DFT results

RuCl adsorbate on RuAl(100), Al-terminated; r²SCAN+rVV10//rev-vdW-DF2 (remark: the same calculation in rev-vdW-DF2 missed its lab check); formation energy, ΔE_form, using solid Ru, HCl gas and H2 gas as references -0.24 eV
HCO adsorbed on Co/Si-terminated CoSi2(110); RPBE//rev-vdW-DF2 (remark: the same calculation in rev-vdW-DF2 missed its lab check); formation energy (gas-phase references: CH4, H2O, H2) 1.85 eV
interstitial H near the interface of h-BN on monolayer MoS2, 3.6 Å into the h-BN from interface 2, bonded to 1 N at charge +1, bonded to 2 B at charge -1, Fermi level at the VBM of monolayer MoS2, against H2 molecules; r²SCAN+rVV10 (remark: one site in one model; includes a wider rearrangement of the stack; not converged with the cell's size; not checked against measurements); formation energy for a defect charge of +1 -0.32 eV
PH adsorbed on Al/Ir-terminated IrAl(110); rev-vdW-DF2 (remark: this method missed its lab check); energy of formation from PH3(g) and H2(g) -1.46 eV
cyclo[CH(SiH2)CHCHCHCH] adsorbed on Si-terminated IrSi(011) (axes b < a < c); RPBE//rev-vdW-DF2 (remark: the same calculation in rev-vdW-DF2 missed its lab check); formation energy (gas-phase references: SiH4, CH4, H2) 5.45 eV
fluorine-on-oxygen substitutional defect in amorphous indium-gallium-zinc oxide (In:Ga:Zn molar ratio of 4:1:1), EF = EC, relative to ½F2 and ½O2, O site with In neighbors at 2.13, 2.18, 2.26 and 2.32 Å in the pristine host; HISS (remark: a learned potential made the glass; not checked against measurements; one site in one model; may include the glass's own relaxation); energy of formation for charge state +1 -0.77 eV
AlCpCl adsorbed on Al-terminated Al3Ti(110); r²SCAN+rVV10//rev-vdW-DF2 (remark: the same calculation in rev-vdW-DF2 missed its lab check); ΔEf [Al(s), CH4(g), HCl(g), H2(g) reference] 3.75 eV
SiHI/Cu(111) adsorption system; r²SCAN+rVV10//rev-vdW-DF2 (remark: the same calculation in rev-vdW-DF2 missed its lab check); formation energy (gas-phase references: SiH4, HI, H2) -1.63 eV
molecular N2 trapped interstitially in an amorphous In/Ga/Zn oxide, In:Ga:Zn = 1:1:2, adjacent to a void, where the charge 0 state is an N2 molecule with no metal bound to either N, Fermi energy at the conduction band edge, relative to gaseous N2; DD-PBE0 (remark: a learned potential made the glass; not checked against measurements; without dispersion; one site in one model); energy of formation for charge state 0 0.64 eV
Si vacancy near the Si3N4/Si(001) interface, 1.1 Å into the Si from interface 2, at a site bonded to 2 N + 2 Si, Fermi level at the VBM of Si, against Si; HISS (remark: one site in one model; includes a wider rearrangement of the stack; not converged with the cell's size; not checked against measurements); formation energy for a defect charge of +1 3.52 eV
atomic H on W(110); r²SCAN+rVV10//rev-vdW-DF2 (remark: the same calculation in rev-vdW-DF2 missed its lab check); formation energy E_f with respect to gaseous H2 -0.89 eV
cyclic adsorbate cyclo[CH2CHCHCHCHCH] on a Ru(10-15) slab; rev-vdW-DF2 (remark: this method missed its lab check); energy of formation from CH4(g) and H2(g) 3.74 eV
fluorine-on-oxygen substitutional defect in amorphous indium-gallium-zinc oxide (In:Ga:Zn molar ratio of 2:2:1), at an O site originally bonded to In at 2.12 Å, Zn at 2.13 Å, In at 2.19 Å, In at 2.25 Å, Fermi level at the conduction band minimum, against ½F2 and ½O2; HSE06 (relaxed in HSE06) (remark: a learned potential made the glass; not checked against measurements; one site in one model; includes a lasting rearrangement of the glass); energy of formation for charge state -1 0.38 eV
SiCl2N(C(CH3)(NCH(CH3)2))(CH(CH3)2) adsorbed on Ni-terminated δ-Ni2Si(100) (axes b < a < c); optB88-vdW//rev-vdW-DF2 (remark: the same calculation in rev-vdW-DF2 missed its lab check); formation energy against CH4(g), NH3(g), SiH4(g), HCl(g) and H2(g) 2.00 eV
CH3C(C)CH2 adsorbate on the Al/Co-terminated CoAl(110) facet; rev-vdW-DF2 (remark: this method missed its lab check); energy of formation from CH4(g) and H2(g) 3.38 eV
cyclo[CCCH2CH2CHCHCHCH2] adsorbed on Rh(211); rev-vdW-DF2 (remark: this method missed its lab check); energy of formation from CH4(g) and H2(g) 6.03 eV